Calculated properties

gaseous CuBr, name: copper monobromide by r2SCAN-D4//ωB97X-D3(BJ) (remark: not checked against measurements) → EA (vertical) 1.56 eV, EA_adiab 1.58 eV, anion vertical detachment energy 1.75 eV
gaseous Fe(CO)4, name: tetracarbonyliron by CCSD(T)//ωB97X-D3(BJ) (remark: not checked against measurements; a ground state's spin is unsure; spin-contaminated) → EA (vertical) 1.50 eV, EA_adiab 2.38 eV
gaseous FeI(CO), name: carbonyliodoiron by r2SCAN-D4//ωB97X-D3(BJ) (remark: not checked against measurements; probably a little low, as the bonds to iodine come out too short) → EA (vertical) 1.34 eV, anion vertical detachment energy 1.59 eV
gaseous BHBr2, name: dibromoborane by B2GP-PLYP-D3(BJ)//ωB97X-D3(BJ) (remark: not checked against measurements) → EA (vertical) 0.08 eV, EA_adiab 0.52 eV, anion vertical detachment energy 1.47 eV
gaseous MoSF, name: fluorosulfidomolybdenum by B2GP-PLYP-D3(BJ)//ωB97X-D3(BJ) (remark: not checked against measurements) → EA (vertical) 1.53 eV
gaseous CBrI, name: bromoiodomethylene by r2SCAN-D4//ωB97X-D3(BJ) (remark: not checked against measurements) → EA (vertical) 1.85 eV, EA_adiab 2.24 eV, anion vertical detachment energy 2.38 eV
gaseous MoBr5, name: molybdenum pentabromide by ωB97M-V//ωB97X-D3(BJ) (remark: not checked against measurements) → EA (vertical) 3.74 eV, EA_adiab 4.44 eV, anion vertical detachment energy 4.51 eV
gaseous MoBr2(CO), name: dibromo(carbonyl)molybdenum by B2GP-PLYP-D3(BJ)//ωB97X-D3(BJ) (remark: not checked against measurements; spin-contaminated) → EA (vertical) 2.15 eV
gaseous TiF(NH2), name: amidofluorotitanium by B2GP-PLYP-D3(BJ)//ωB97X-D3(BJ) (remark: not checked against measurements; spin-contaminated) → EA (vertical) 0.49 eV, EA_adiab 0.55 eV, anion vertical detachment energy 0.56 eV
gaseous Fe(OH)2, name: dihydroxoiron by B2GP-PLYP-D3(BJ)//ωB97X-D3(BJ) (remark: not checked against measurements; spin-contaminated) → EA (vertical) 0.65 eV, EA_adiab 0.81 eV, anion vertical detachment energy 0.94 eV
gaseous ZrOCl, name: chlorooxozirconium by CCSD(T)//ωB97X-D3(BJ) (remark: not checked against measurements; spin-contaminated) → EA (vertical) 1.67 eV
gaseous ZrOBr, name: bromooxozirconium by CCSD(T)//ωB97X-D3(BJ) (remark: not checked against measurements; spin-contaminated) → EA (vertical) 1.67 eV
gaseous TiF(OH), name: fluoro(hydroxo)titanium by B2GP-PLYP-D3(BJ)//ωB97X-D3(BJ) (remark: not checked against measurements; spin-contaminated) → EA (vertical) 0.54 eV, EA_adiab 0.63 eV, anion vertical detachment energy 0.63 eV
gaseous WI3, name: tungsten triiodide by CCSD(T)//ωB97X-D3(BJ) (remark: not checked against measurements; probably a little low, as the bonds to iodine come out too short) → EA (vertical) 1.93 eV, anion vertical detachment energy 2.63 eV
gaseous IrI(CO)3, name: tricarbonyliodoiridium by PBE0-D3(BJ)//ωB97X-D3(BJ) (remark: not checked against measurements; probably a little low, as the bonds to iodine come out too short) → EA (vertical) 1.53 eV, anion vertical detachment energy 2.35 eV
gaseous WCp(CO)(NO), name: carbonyl(cyclopentadienyl)(nitrosyl)tungsten by r2SCAN-D4//ωB97X-D3(BJ) (remark: not checked against measurements; a ground state's spin is unsure) → EA (vertical) 1.41 eV, EA_adiab 1.62 eV
gaseous HfCl2I, name: dichloroiodohafnium by ωB97M-V//ωB97X-D3(BJ) (remark: not checked against measurements; probably a little low, as the bonds to iodine come out too short) → EA (vertical) 1.32 eV, anion vertical detachment energy 1.46 eV
gaseous SnMeI2, name: diiodo(methyl)tin by B2GP-PLYP-D3(BJ)//ωB97X-D3(BJ) (remark: not checked against measurements; probably a little low, as the bonds to iodine come out too short) → EA (vertical) 2.43 eV, anion vertical detachment energy 3.48 eV
gaseous VCl3I, name: trichloroiodovanadium by ωB97M-V//ωB97X-D3(BJ) (remark: not checked against measurements; unsure, as CCSD(T) disagrees; probably a little low, as the bonds to iodine come out too short) → EA (vertical) 3.82 eV, anion vertical detachment energy 4.64 eV
gaseous Co(EtCp)2, name: bis(ethylcyclopentadienyl)cobalt by r2SCAN-D4//ωB97X-D3(BJ) (remark: not checked against measurements) → EA (vertical) 0.16 eV, EA_adiab 0.49 eV, anion vertical detachment energy 1.06 eV
gaseous PtBr, name: platinum monobromide by ωB97M-V//ωB97X-D3(BJ) (remark: not checked against measurements; unsure, as CCSD(T) disagrees; includes a large, rough spin-orbit shift) → EA (vertical) 2.04 eV, EA_adiab 2.04 eV, anion vertical detachment energy 2.04 eV
gaseous MoHF, name: fluorohydridomolybdenum by CCSD(T)//ωB97X-D3(BJ) (remark: not checked against measurements; spin-contaminated) → EA (vertical) 0.72 eV
gaseous Mo(MeCp)2, name: bis(methylcyclopentadienyl)molybdenum by r2SCAN-D4//ωB97X-D3(BJ) (remark: not checked against measurements) → EA (vertical) 0.26 eV, EA_adiab 0.44 eV, anion vertical detachment energy 0.59 eV
gaseous MoCl2I, name: dichloroiodomolybdenum by PBE0-D3(BJ)//ωB97X-D3(BJ) (remark: not checked against measurements; probably a little low, as the bonds to iodine come out too short) → EA (vertical) 1.99 eV, anion vertical detachment energy 3.08 eV
gaseous Rh(CO)(CNMe), name: carbonyl(methyl isocyanide)rhodium by ωB97M-V//ωB97X-D3(BJ) (remark: not checked against measurements; unsure, as CCSD(T) disagrees) → EA (vertical) 0.40 eV, EA_adiab 1.02 eV, anion vertical detachment energy 2.03 eV
gaseous VI, name: vanadium monoiodide by CCSD(T)//ωB97X-D3(BJ) (remark: not checked against measurements; probably a little low, as the bonds to iodine come out too short) → EA (vertical) 1.29 eV
gaseous PhNO2, name: nitrobenzene by CCSD(T)//ωB97X-D3(BJ) (remark: not checked against measurements) → EA (vertical) 0.45 eV, anion vertical detachment energy 1.14 eV
gaseous SeI2, name: selenium diiodide by B2GP-PLYP-D3(BJ)//ωB97X-D3(BJ) (remark: not checked against measurements; probably a little low, as the bonds to iodine come out too short) → EA (vertical) 1.40 eV, anion vertical detachment energy 3.27 eV
gaseous TiI, name: titanium monoiodide by CCSD(T)//ωB97X-D3(BJ) (remark: not checked against measurements; probably a little low, as the bonds to iodine come out too short) → EA (vertical) 1.33 eV, anion vertical detachment energy 1.47 eV
gaseous CuCl(vtms), name: chloro(vinyltrimethylsilane)copper by PBE0-D3(BJ)//ωB97X-D3(BJ) (remark: not checked against measurements) → EA (vertical) 0.31 eV, EA_adiab 0.78 eV, anion vertical detachment energy 1.17 eV
gaseous SiOFBr, name: bromofluorooxosilicon by ωB97M-V//ωB97X-D3(BJ) (remark: not checked against measurements) → EA (vertical) 0.47 eV, EA_adiab 1.73 eV, anion vertical detachment energy 2.99 eV
gaseous GeH2I, name: iodogermyl radical by CCSD(T)//ωB97X-D3(BJ) (remark: not checked against measurements; probably a little low, as the bonds to iodine come out too short) → EA (vertical) 1.72 eV, anion vertical detachment energy 3.05 eV